tetragonal Cl6 Fe1 Ni1 Rb2 (P4/mmm) by r2SCAN+U+rVV10 → mean atomic volume 23.4 Å3/atom
orthorhombic Hf1 Pd1 Zr1 (Fmmm) by PBE → mean atomic volume 20.1 Å3/atom
orthorhombic H2 O2 Pb1 (Cmc2_1) by r2SCAN+rVV10 → mean atomic volume 11.7 Å3/atom
triclinic Fe1 Nb1 O7 V2 (P-1) by r2SCAN+U → mean atomic volume 10.8 Å3/atom
trigonal C1 La4 (P3m1) by r2SCAN → mean atomic volume 31.7 Å3/atom
Cs2TlYI6 (Fm-3m) by r2SCAN → mean atomic volume 51.5 Å3/atom
triclinic Al1 Ni3 O8 Zn2 (P-1) by r2SCAN+U → mean atomic volume 9.7 Å3/atom
Pd2InBi2 (P4/mmm) by r2SCAN → mean atomic volume 22.3 Å3/atom
Lu3Ir2 (R-3) by r2SCAN → mean atomic volume 21.8 Å3/atom
orthorhombic Cr1 Mo1 O4 (Cmmm) by PBE+U → mean atomic volume 10.9 Å3/atom
In3SiH3Te3 (Cm) by r2SCAN → mean atomic volume 29.5 Å3/atom
cubic Hf3 Ta5 V16 (P-43m) by r2SCAN → mean atomic volume 15.4 Å3/atom